Simulation summary

* TaMn2P2 in I4/mmm, lattice fixed to that of ZrMn2P2: DFT-PBEsol theoretical band-gap energy 0.00 eV
* NbSi2O6 in P-31m, +0.75% uniaxial deformation along [0001]: DFT-r2SCAN DOS near EF (about ±0.2 eV) 0.646 states/eV per atom, E(ε) − E(0) 0.517 meV atom⁻¹, uniaxial stress σ (positive in tension) 2.478 GPa
* TaPdTe4 in Cm, biaxial ε∥ = +0.5%, (100) plane: r²SCAN+rVV10 largest Pd–ligand distance in the first coordination shell 3.219 angstrom, lattice strain perpendicular to the (100) planes -0.637 %
* MnCr in P4/nmm: BEEF-vdW DOS near EF (about ±0.2 eV) 1.367 states/eV per atom, Fermi-surface average of vF 2.390 10⁵ m/s
* Nb7Co6 mu phase, +1.5% uniaxial deformation along [11-20]: DFT (LDA) DOS near EF (about ±0.4 eV) 1.103 states/eV per atom
* YSc2S3 in P-3m1: DFT-PBEsol ΔHf -2.03 eV per atom
* Pd2AgCu3 in I4/mmm, ordered I4/mmm structure with 67% unlike-atom pairs: DFT-PBEsol volume per atom 13.3 Å^3/atom
* MnNi3S4 in P-43m: DFT-r2SCAN lattice parameter a 5.106 angstrom, mass density 4.482 g cm⁻³, average nearest-neighbor distance ⟨dNN⟩ 2.158 angstrom
* La2Ni2Ag in Cmmm: DFT-PBEsol lattice parameter a 3.954 angstrom, length of lattice vector b 13.89 angstrom, lattice parameter c 3.818 angstrom, mass density 7.964 g cm⁻³, average nearest-neighbor distance ⟨dNN⟩ 2.687 angstrom
* AuCu3 in Pmm2: PET-OMat-S (machine-learned potential) ΔHf 0.00 eV per atom [experiment: AuCu3 (phase not stated): formation enthalpy = -6.84 kcal/mol (298.15 K)]
* Sr2Zn4Ga3Sn in P-4m2, at 4 GPa: TPSS DOS near EF (about ±0.2 eV) 0.326 states/eV per atom
* RhAg3Cu4 in P2/m: DFT-r2SCAN lattice parameter a 4.713 angstrom, length of lattice vector b 2.705 angstrom, lattice parameter c 8.932 angstrom, mass density 10.07 g cm⁻³, average nearest-neighbor distance ⟨dNN⟩ 2.627 angstrom, conventional-cell β 99.61 deg
* InB5P3As3 in Cm, [100]–[010] shear strain: +3%: SevenNet-0 (machine-learned potential) E(ε) − E(0) 1.622 meV atom⁻¹, shear stress 1.193 GPa
* Mo4GaSiC2 in P-6m2: DFT-PBEsol DOS near EF (about ±0.2 eV) 0.524 states/eV per atom
* FePt2Ni3 in Pmmm, at p = 4 GPa: DFT-r2SCAN lattice parameter a 2.662 angstrom, lattice parameter c 7.957 angstrom, mass density 13.95 g cm⁻³, average nearest-neighbor distance ⟨dNN⟩ 2.524 angstrom, Fe-site bond length averaged over the 12 nearest neighbours 2.549 angstrom
* MgHg3Se2Te2 in Cmm2: DFT-PBEsol volume per atom 31.1 Å^3/atom
* W2Mo2S2Te5Se in Cm: rev-vdW-DF2 hole effective mass (harmonic mean over directions) 1.371 m_0
* GaAlPAs in Pmm2, biaxial ε∥ = +2.25%, (100) plane: DFT (LDA) (remark: doubtful) low-frequency dielectric constant 12.9
* Zr7PtSi8 in Cm: DFT-r2SCAN volume per atom 17.6 Å^3/atom
* MnFeRhGe in F-43m, -2.4% biaxial strain parallel to (111), zero out-of-plane strain: HISS (remark: doubtful: the run may have ended in a false, metastable or unconverged electronic or spin state) DOS near EF (about ±0.2 eV) 0.380 states/eV per atom, degree of spin polarisation around EF -46.90 %, largest local magnetic moment (spin contribution) 3.872 μB
* Ta11Cr in Cmmm: MACE-MPA-0 (machine-learned potential) lowest zone-centre optic mode frequency (negative when imaginary) 75.15 cm⁻¹
* Zr2Cd3Ga in Fmmm: DFT-PBEsol DOS near EF (about ±0.4 eV) 0.603 states/eV per atom
* MnFe4Pt15 in P4/mmm: PET-OMat-S (machine-learned potential) ΔHf -0.25 eV per atom
* SrZn3Ga in I4mm: GAM DOS near EF (about ±0.2 eV) 0.494 states/eV per atom
* PdGe in P63/mmc: mBEEF DOS near EF (about ±0.2 eV) 0.421 states/eV per atom, Fermi-surface average of vF 8.033 10⁵ m/s, ΔE relative to Pnma 102.1 meV atom⁻¹
* Sr2Rh2GeSi in P4mm: DFT-PBEsol ΔHf -0.76 eV per atom
* tetragonal CsO2 in I4/mmm, +2.4% biaxial strain in the (001) plane, other dimensions held: DFT-PBEsol lowest zone-centre optic mode frequency (negative when imaginary) 106.3 cm⁻¹
* Ba4As2S in Fd-3m: DFT-r2SCAN theoretical direct band gap 1.138 eV
* Pb2Sn3HgTe6 in C2/m, -2.4% uniaxial deformation along [010]: DFT-r2SCAN (remark: doubtful) E(ε) − E(0) 3.057 meV atom⁻¹
* HgBr in I4/mmm: rev-vdW-DF2 electron band mass 0.32 m_0
* InAl5As3Sb3 in P3m1: DFT-r2SCAN hole effective mass (harmonic mean over directions) 0.234 m_0, modulus of rigidity (Hill average) 34.95 GPa, polycrystalline Young's modulus (Hill) 88.10 GPa, c11 113.0 GPa, c12 37.35 GPa
* BaCaMnO4 in Fmm2: DFT-HSE06 theoretical band-gap energy 2.01 eV